Computed values

| Crystal | Symmetry | measured | Theory | Result |
|---|---|---|---|---|
| germanium(II) selenide | R3m | GeSe (Pnma): density 5.6 g/cm³, cohesive energy 3.33 eV per atom (heats of formation) | r²SCAN+rVV10 | calculated density 5.17 g/cm³; crystal binding energy relative to isolated atoms 3.59 eV/atom; density of states at the Fermi level 0.026 per eV per atom |
| Ac₂Ge₂O₇ | P2₁2₁2₁ | - | DFT (r2SCAN) | net magnetization 0.00 Bohr magnetons per atom |
| LaY₃SnSb₃ | Pm3̄m | - | DFT (r2SCAN) | calculated density 5.87 g/cm³; formation energy with respect to competing phases 91 meV per atom; crystal binding energy relative to isolated atoms 4.60 eV/atom; density of states at the Fermi level 0.33 per eV per atom |
| Na₂Mg₂N | R3̄m | - | DFT (r2SCAN) | V/N 21.6 A^3/atom |